First-principles data

- appearance of I⁺ from gaseous CH3I under electron impact (co-products: CH3 + 2 e⁻): B2GP-PLYP-D3(BJ)//ωB97X-D3(BJ) (remark: this method's mean absolute error is over its lab check's limit) thermodynamic energy threshold E_thr at 0 K 12.55 eV
- gas-phase dissociative electron attachment e⁻ + Ru(MeCp)(NH2) → Ru(NH2) + MeCp⁻: B2GP-PLYP-D3(BJ)//ωB97X-D3(BJ) (remark: not checked against measurements) thermodynamic energy threshold E_thr at 0 K 3.18 eV
- gas-phase dissociative ionization e⁻ + InMe2(iBu) → InMe(iBu)⁺ + CH3 + 2 e⁻: r2SCAN-D4//ωB97X-D3(BJ) (remark: not checked against measurements) thermodynamic energy threshold E_thr at 0 K 8.02 eV
- gas-phase dissociative ionization e⁻ + Ni(CO)3(NMe3) → Ni(CO)2(NMe3)⁺ + CO + 2 e⁻: r2SCAN-D4//ωB97X-D3(BJ) (remark: not checked against measurements; the double hybrid and the other functionals disagree) thermodynamic energy threshold E_thr at 0 K 8.45 eV
- loss of H⁻ from AlH3(PH3) on gas-phase electron attachment to leave neutral AlH2(PH3): B2GP-PLYP-D3(BJ)//ωB97X-D3(BJ) (remark: not checked against measurements) thermodynamic energy threshold E_thr at 0 K 3.01 eV
- gas-phase ion-pair formation e⁻ + GaEt → Ga⁺ + C2H5⁻ + e⁻: PBE0-D3(BJ)//ωB97X-D3(BJ) (remark: not checked against measurements) thermodynamic energy threshold E_thr at 0 K 8.75 eV
- gas-phase dissociative ionization e⁻ + GeH2(iPr) → GeH2⁺ (as loosely held pieces) + iPr + 2 e⁻: B2GP-PLYP-D3(BJ)//ωB97X-D3(BJ) (remark: not checked against measurements) thermodynamic energy threshold E_thr at 0 K 10.65 eV
- gas-phase dissociative electron attachment e⁻ + Al2Me6 → AlMe3⁻ + AlMe3: PBE0-D3(BJ)//ωB97X-D3(BJ) (remark: not checked against measurements) thermodynamic energy threshold E_thr at 0 K 0.95 eV
- appearance of F⁺ from gaseous NbF2Cl3 under electron impact (co-products: NbFCl3 + 2 e⁻): B2GP-PLYP-D3(BJ)//ωB97X-D3(BJ) (remark: not checked against measurements) thermodynamic energy threshold E_thr at 0 K 22.16 eV
- loss of Cl⁻ from TaCl2Br3 on gas-phase electron attachment to leave neutral TaClBr3: ωB97M-V//ωB97X-D3(BJ) (remark: not checked against measurements) thermodynamic energy threshold E_thr at 0 K -0.16 eV
- the gas-phase dissociative ionization e⁻ + Cu(PF3) → Cu + PF3⁺ + 2 e⁻: B2GP-PLYP-D3(BJ)//ωB97X-D3(BJ) (remark: not checked against measurements) thermodynamic energy threshold E_thr at 0 K 11.59 eV
- the gas-phase dissociative ionization e⁻ + ZnCpMe → ZnMe⁺ + Cp + 2 e⁻: r2SCAN-D4//ωB97X-D3(BJ) (remark: not checked against measurements) thermodynamic energy threshold E_thr at 0 K 10.37 eV
- gas-phase dissociative ionization e⁻ + APTES → CH3CH2OSi(CH2CH2)(OCH2CH3)2 + CH2NH2⁺ + 2 e⁻, parent molecule: (3-aminopropyl)triethoxysilane: r2SCAN-D4//ωB97X-D3(BJ) (remark: not checked against measurements) thermodynamic energy threshold E_thr at 0 K 9.45 eV
- gas-phase dissociative ionization e⁻ + Mo(EtCp)(CO)2 → Mo(CO)2 + EtCp⁺ + 2 e⁻: r2SCAN-D4//ωB97X-D3(BJ) (remark: not checked against measurements; a ground state's spin is unsure) thermodynamic energy threshold E_thr at 0 K 11.95 eV
- dissociative electron attachment to gas-phase (CF3)2CO producing CF3CO⁻ and CF3, parent molecule: hexafluoroacetone: PBE0-D3(BJ)//ωB97X-D3(BJ) (remark: not checked against measurements) thermodynamic energy threshold E_thr at 0 K 1.96 eV
- electron-impact ion-pair formation from gas-phase Si(SiCl3)Cl yielding SiCl⁺ and SiCl3⁻: r2SCAN-D4//ωB97X-D3(BJ) (remark: not checked against measurements) thermodynamic energy threshold E_thr at 0 K 7.14 eV
- gas-phase ion-pair dissociation e⁻ + CH2Cl → CHCl⁺ + H⁻ + e⁻: r2SCAN-D4//ωB97X-D3(BJ) (remark: not checked against measurements) thermodynamic energy threshold E_thr at 0 K 12.82 eV
- the gas-phase ion-pair formation e⁻ + CF2=CFCH=CH2 → CH2CCFCF2⁺ + H⁻ + e⁻, parent molecule: 1,1,2-trifluoro-1,3-butadiene: r2SCAN-D4//ωB97X-D3(BJ) (remark: not checked against measurements) thermodynamic energy threshold E_thr at 0 K 11.06 eV
- the gas-phase dissociative ionization e⁻ + Ti(O)H2 → TiH2 + O⁺ + 2 e⁻: B2GP-PLYP-D3(BJ)//ωB97X-D3(BJ) (remark: not checked against measurements) thermodynamic energy threshold E_thr at 0 K 20.87 eV
- loss of H⁻ from AlH2(NH3) on gas-phase electron attachment to leave neutral AlH(NH3): ωB97M-V//ωB97X-D3(BJ) (remark: not checked against measurements) thermodynamic energy threshold E_thr at 0 K 1.60 eV
- production of OH⁻ plus NO by dissociative attachment of a free electron to vapor-phase HONO, parent molecule: nitrous acid: CCSD(T)//ωB97X-D3(BJ) (remark: not checked against measurements) thermodynamic energy threshold E_thr at 0 K 0.23 eV
- the gas-phase ion-pair formation e⁻ + InMe(NMe3) → In(NMe3)⁺ + CH3⁻ + e⁻: ωB97M-V//ωB97X-D3(BJ) (remark: not checked against measurements) thermodynamic energy threshold E_thr at 0 K 7.03 eV
- dissociative (e,2e) ionization of gas-phase ZnH(SH) to SH⁺ and neutral ZnH: ωB97M-V//ωB97X-D3(BJ) (remark: not checked against measurements) thermodynamic energy threshold E_thr at 0 K 14.07 eV
- dissociative attachment of a free electron to RuCl(CO)3 (gas phase, products Ru(CO)3⁻ and Cl): CCSD(T)//ωB97X-D3(BJ) (remark: not checked against measurements) thermodynamic energy threshold E_thr at 0 K 1.64 eV